[r2SCAN+rVV10] sodium stannite (C2/c): calculated band gap = 2.34 eV
[rev-vdW-DF2] TaI₂F₇ (C2/c): cell volume per atom = 21.0 A^3/atom